First-principles data

potassium aluminium hydride [P4_2/nmc, tetragonal] was studied in HSE06, where its calculated E_gap equals 5.67 eV.
Within r²SCAN, TlBi2O4Br [P4/mmm, tetragonal] is found to have a density ρ of 9.08 g/cm3, a signed distance to the hull of all other phases (positive above) of -1 meV/atom and an E_coh of 3.56 eV/atom.
Ag3Au2In5Se10 [P1, triclinic] was studied in r2SCAN+rVV10, where its K_0 equals 38 GPa.
Within r2SCAN+U, SrMnOF4 [P21/m] is found to have an average volume per atom of 12.2 Å3/atom.